Calculated properties

According to PBE0-D3(BJ), gaseous GaCl2(StBu) has a dipole moment of 3.49 D, a HOMO energy of -7.62 eV, a calculated HOMO-LUMO gap of 6.18 eV, a zero-point energy of 332.4 kJ/mol, a standard entropy at 298 K of 448 J/(mol K) and a harmonic wavenumber of the strongest infrared band of 438 cm-1.
According to ωB97M-V without VV10//ωB97X-D3(BJ), gaseous SiHFCl (name: chlorofluorosilyl radical) has a dipole moment of 1.26 D.